First-principles data

[HSE06 ΔSCF on r²SCAN geometries] amorphous InZnO_x (In/Zn = 1/5), O atom (of a hydroxyl; neighbours Zn at 1.99 Å (which has 4 O), Zn at 2.04 Å (4 O), Zn at 2.16 Å (5 O); H at 1.024 Å; 1.02 Å from the defect) at interstitial H (charge +1; as a hydroxyl; nearest metals Zn at 2.2 Å, Zn at 2.4 Å, Zn at 2.5 Å, Zn at 2.6 Å and Zn at 3.0 Å) (remark: a learned potential made the glass; includes a lasting rearrangement of the glass; without the cell's charged background, about 0.2 eV higher per unit of positive charge): core-level O 1s binding-energy shift (relative to its element's mean in the defect-free film) = 1.26 eV
[HSE] Ge on Ga's site with added H near the interface of Al2O3 on GaN(0001), at a depth of 3.5 Å in GaN, measured from interface 1 between its Ga face (0001) and Al2O3 (remark: one site in one model; a metastable level; this method missed its lab check): transition level above valence band of GaN (+1/0) = 1.57 eV
[harmonic transition-state theory on r²SCAN+rVV10//rev-vdW-DF2] N2O* → NO* + N* on Rh(111) with 2.5 nm⁻² of preadsorbed N,N'-dimethylacetamidinate, 1.57 nm² cell, Me-amd: N,N'-dimethylacetamidinate (remark: the same calculation in rev-vdW-DF2 missed its lab check on clean surfaces' barriers; the slab's lower magnetic state isn't used): log10 of the forward rate constant in s⁻¹ (200 °C) = 10.5, log10 of the forward rate constant in s⁻¹ (300 °C) = 10.8, log10 of the forward rate constant in s⁻¹ (400 °C) = 11.0, log10 of the backward rate constant in s⁻¹ (300 °C, per site at unit coverages) = -6.2, log10 of the reaction probability per collision from the gas (300 °C, if the layer doesn't block it) = 0.0
[r²SCAN] non-crystalline In2O3, O atom (bonded to 4 In; 3.86 Å from the defect) at an O vacancy (charge +2; the missing O was bonded to 3 In; nearest metals In at 2.3 Å, In at 2.3 Å, In at 2.6 Å, In at 3.0 Å and In at 3.5 Å) (remark: such values missed their lab check; a learned potential made the glass; includes a lasting rearrangement of the glass): quadrupole coupling C_Q of ¹⁷O = -2.73 MHz, field-gradient asymmetry η = 0.79
[HSE06-D3//r²SCAN+rVV10] SiH3(NMe2) adsorbed on fluorinated anatase TiO2(001), with 4.7 terminal F per nm², molecular adsorption, coverage 0.78 nm⁻² (remark: not checked against measurements; the real surface's reconstruction is left out): adsorption energy (negative if bound) = -1.46 eV
[r²SCAN on HSE06 geometries] cubic diamond (carbon), substitutional boron complexed with substitutional nitrogen (BC–NC), charge -1, spin 1/2, about Cs symmetry, nucleus: C with 4 C at 1.48 to 1.55 Å, 1.48 Å from the atom with the most spin (remark: in a test radical the isotropic part was over 25% off the all-electron value): isotropic ¹³C hyperfine coupling a = -21.0 MHz, axial ¹³C hyperfine coupling b (A∥ = a + 2b) = 0.83 MHz
[r²SCAN on HSE06 geometries] alpha-quartz silica (P3_221, #154), boron substitutional on silicon complexed with interstitial potassium (B_Si–K_i), charge +1, spin 1/2, about C1 symmetry, nucleus: K with 7 O at 2.44 to 2.93 Å, part of the defect, 2.44 Å from the atom with the most spin (remark: the isotropic part lacks core polarization): isotropic ³⁹K hyperfine coupling a = -2.04 MHz, axial ³⁹K hyperfine coupling b (A∥ = a + 2b) = 0.12 MHz
[RPBE//rev-vdW-DF2] CHCC* → CCC* + H* step on Al-terminated D0₂₃-ZrAl3(110) (remark: not checked against measurements): reaction energy (each species adsorbed separately) = -0.13 eV
[rev-vdW-DF2//r²SCAN+rVV10] initially unpassivated InP(110) with iodine adsorbed to an areal density of 4.1 atoms/nm², reaction I(g) → I(surface), in-plane supercell area: 1.47 nm2 (remark: r2SCAN+rVV10 missed its lab check on metals; a rebuilt layer, which a real surface needn't reach): mean reaction energy (from zero up to this coverage) = -2.46 eV
[PBEsol on rescaled r²SCAN geometries] nickel monosilicide (Pnma, #62), freestanding (100) thin film (t = 1.28 nm), 20 atomic layers thick, terminated on each side by Si 0.87 Å above the next Ni plane before relaxation, ordered top-side Cl adsorption at 5.4×10¹⁴ atoms/cm²: density of states at the Fermi level (per atom of the conductor) = 0.402 states/(eV atom)
[DD-RSH-CAM] cubic scandium oxide (Ia-3, #206), interstitial molybdenum (Mo_i) (remark: a lower state may be missing; less sure for a partly filled d or f shell; the host's gap may be too wide; this method missed its lab check): transition level above valence band (+5/+4) = 1.90 eV, transition level below conduction band (+5/+4) = 5.38 eV, transition level above valence band (+4/+3) = 2.30 eV, transition level below conduction band (+4/+3) = 4.98 eV, transition level above valence band (+1/0) = 5.32 eV, transition level below conduction band (+1/0) = 1.96 eV
[PBEsol ΔSCF on r²SCAN+rVV10 geometries] bare monoclinic HfO2(-111), C atom (bonded to 3 H and N; C-N 1.45 Å; one of 7 alike) of intact adsorbed Hf(NMe2)4, coverage 0.76 per nm² (remark: not checked against measurements): core-level C 1s binding-energy shift (relative to C bonded to 3 H and N in gaseous Hf(NMe2)4, a mean over 8 such atoms) = -0.42 eV
[r²SCAN] TaSi2 (P6222), Ga on Si's site, rich limits set by the pure elements or spontaneous vacancies, ignoring other compounds (remark: not checked against measurements): solution energy (Ta-rich, Ga from bulk Ga) = -0.38 eV, solution energy (Si-rich, Ga from bulk Ga) = 0.30 eV
[DD-PBE0 on HSE06 geometries] beta-Ga2O3, Tc on Ga's site, charge +3, spin 1/2, on the Ga site with 4 O at a mean 1.84 Å, about Cs symmetry, nucleus: Tc with 4 O at 1.73 to 1.76 Å, part of the defect and with the most spin: net spin on the atom (in its Voronoi cell) = 0.696 electrons
[transition-state theory with Eckart tunneling on r²SCAN-D4//ωB97X-D3(BJ)] Co(acac)2 + SiH2Cl2 → Co(acac)Cl + SiH2ClOC(CH3)(CHC(CH3)(O)) (gas phase), acac: acetylacetonate (remark: not checked against measurements): log10 of the rate constant in cm³ molecule⁻¹ s⁻¹ (100 °C, high-pressure limit) = -19.8, log10 of the rate constant in cm³ molecule⁻¹ s⁻¹ (200 °C, high-pressure limit) = -18.9, log10 of the rate constant in cm³ molecule⁻¹ s⁻¹ (300 °C, high-pressure limit) = -18.3, log10 of the rate constant in cm³ molecule⁻¹ s⁻¹ (400 °C, high-pressure limit) = -17.8
[PBEsol + harmonic transition-state theory on rescaled r²SCAN geometries and vibrations] iridium oxide (P4_2/mnm, #136), boron interstitial migration, B2H6/H2 atmosphere with 1 bar of each gas, along the fastest direction [001], extrapolated from the dilute regime assuming no compound forms (remark: not checked against measurements; beyond the dilute limit, so only a formal value): log10 of the permeability in atoms/(m s) (100 °C) = 9.0, log10 of the permeability in atoms/(m s) (400 °C) = 17.2, log10 of the permeability in atoms/(m s) (800 °C) = 21.2
[r²SCAN] Ge DB (O_3 back-bonds) with added Cl near the GeO2/Ge(001) interface, d_int = 3.6 Å (in a-GeO2, from interface #2) (remark: one site in one model; a nearby site is lower; a lower state of another sort isn't counted; the site was built around H, so may be tight; a lower structure may be missing; not checked against measurements): binding energy (positive if bound) relative to a free Cl atom (charge 0 before and after) = 3.48 eV, binding energy (positive if bound) relative to a free Cl atom (Fermi level at the VBM of Ge) = 3.48 eV, binding energy (positive if bound) relative to a free Cl atom (Fermi level at mid-gap of Ge) = 3.48 eV, binding energy (positive if bound) relative to a free Cl atom (Fermi level at the CBM of Ge) = 3.48 eV
[rev-vdW-DF2] reaction Al(C2H5)(EtCp)* → Al(EtCp)* + C2H5* on Al/Ru-terminated RuAl(110) (remark: this method puts whole depositions too far uphill; an adsorbate's ring lies on the surface, and has nearly left its metal): reaction energy (each species adsorbed separately) = 0.02 eV
[transition-state theory on RPBE with PBEsol's prefactor] isolated Au atom adsorbed at the B-type ledge of Pt(111) (triangular microfacet geometry) (remark: the same calculation in r2SCAN+rVV10 missed its lab check on barriers; the program warned about an electronic state; only a scale, as the barrier is under 3 kT): rate per path of hopping on the terrace (250 °C) = 7.5e+10 s⁻¹, rate per path of hopping on the terrace (400 °C) = 1.4e+11 s⁻¹
[r²SCAN with HSE06 band edges] MgZn3Se4 (P-43m, #215), iron substitutional on magnesium (FeMg), ordered phase of the alloy (remark: such peaks were too low in GaN; this method missed its lab check on levels): emission peak if radiative (electron capture at charge +1) = 1.42 eV
[G0W0@ωB97X-D3(BJ)//ωB97X-D3(BJ)] gaseous SiHCl2I, name: dichloroiodosilane (remark: not checked against measurements): binding energy of occupied level 9 (counted from the highest, with levels of like energy grouped) = 21.8 eV, binding energy of occupied level 10 (counted from the highest, with levels of like energy grouped) = 25.6 eV, binding energy of occupied level 11 (counted from the highest, with levels of like energy grouped) = 26.3 eV
[rev-vdW-DF2] reaction CCC* → C2* + C* on Al/Cu-terminated η2-CuAl(001) (axes b < c < a) (remark: not checked against measurements): reaction energy (each species adsorbed separately) = -0.05 eV
[r²SCAN] amorphous GaZnO_x (Ga/Zn = 1/5), Ga atom (bonded to 4 O at 1.83 to 1.88 Å), sample 3, generated by quenching, no defect introduced (remark: such values missed their lab check; a learned potential made the glass): quadrupole coupling C_Q of ⁷¹Ga = 15.6 MHz, field-gradient asymmetry η = 0.61
[r²SCAN + Landauer transport] Mn substituting for Si at the (131) twin boundary in C54 TiSi2, 2.74 solute atoms per nm², with a the shortest axis and c the longest (remark: this method missed its lab check on pure metals' clean boundaries; what a magnetic solute adds depends strongly on the functional; may not be converged): specific resistance of one spin channel alone (spin up) = 4.07 fΩ m², specific resistance of one spin channel alone (spin down) = 4.14 fΩ m²
[RPBE on r²SCAN geometries] Mo3Si (Pm-3n), Be on Mo's site, rich limits set by the pure elements or spontaneous vacancies, ignoring other compounds (remark: not checked against measurements): solution energy (Mo-rich, Be from bulk Be) = 1.35 eV, solution energy (Si-rich, Be from bulk Be) = 0.94 eV
[ωB97X-D3(BJ)] transition state for the gas-phase protolysis reaction W(OH)2F4 + H2O → W(OH)3F3 + HF, S = 0 pathway: W-F distance (breaking bond) = 2.23 Å, W-F Mayer bond order (breaking bond) = 0.42, H-O distance (breaking bond) = 1.28 Å, H-O Mayer bond order (breaking bond) = 0.35, W-O distance (forming bond) = 2.04 Å, W-O Mayer bond order (forming bond) = 0.79
[harmonic transition-state theory on r²SCAN+rVV10//rev-vdW-DF2] surface reaction Si2H6(ads) + F(ads) → SiH3SiH2(ads) + HF(ads) on Mo(321) bearing 10.8 preadsorbed F per nm², periodic surface cell of 1.11 square nanometres (remark: the same calculation in rev-vdW-DF2 missed its lab check on clean surfaces' barriers; an adsorbate has partly split; an adsorbed state may be short-lived; it may split as it lands; the barrier may be far too high, as the path may not begin at the reactant's lowest pose): log10 of the forward rate constant in s⁻¹ (200 °C, per site at unit coverages) = -12.1, log10 of the forward rate constant in s⁻¹ (300 °C, per site at unit coverages) = -7.2, log10 of the forward rate constant in s⁻¹ (400 °C, per site at unit coverages) = -3.8
[HSE06 on r²SCAN geometries] α-Ga2O3 (R-3c) doped with Sn on 6.25% of the Ga sites (2.6×10²¹ cm⁻³), periodically doped with neutral impurities, r2SCAN cell parameters from before doping, excluding SOC (remark: this method missed its lab check): calculated change in the band gap (undoped host with as many electrons in jellium) = -0.249 eV, optical effective mass (undoped host with as many electrons in jellium) = 0.492 m_e, unscreened plasma energy (undoped host with as many electrons in jellium) = 2.70 eV
[ωB97M-V//r²SCAN+rVV10] (100) surface of β-ZrF4 with one ZrF4 unit added, reaction Zr(acnac)3* + F* → ZrF(acnac)3(g) (acnac = 4-iminopent-2-en-2-olate) at the added Zr atom (originally bonded to 6 F), in-plane supercell area: 1.54 nm2 (remark: not checked against measurements; a state may be metastable): desorption energy of the etch product = 3.57 eV
[scalar-relativistic r²SCAN] single gas-phase pair of neutral Os and Ir atoms, screened-to-unscreened ratio of the internuclear potential, for the lowest state found (remark: not checked against measurements; lacks spin-orbit coupling, which matters here): screening function (1.8 Å apart) = -5.15e-06, screening function (2 Å apart) = -9.07e-05
[optB88-vdW//rev-vdW-DF2] Al(C2H5)2Cl adsorbed on Al-terminated NiAl(100) (remark: the same calculation in rev-vdW-DF2 missed its lab check; some starts fell apart, so it may be short-lived): adsorption energy (negative if bound) = -2.15 eV, formation energy (against Al(s), CH4(g), HCl(g) and H2(g)) = -0.65 eV
[RPBE on rescaled rev-vdW-DF2 geometries] one iridium atom incorporated on the silicon sublattice of TiSi at 0.7 Å below the Si/Ti-terminated (210) face, a > c > b (remark: the same calculation in rev-vdW-DF2 missed its lab check on pure metals): substitution energy (Ir taken from solid Ir, Si returned to solid Si) = 0.33 eV, segregation energy (from the like site 5.0 Å deep, negative if this site is favored) = -0.30 eV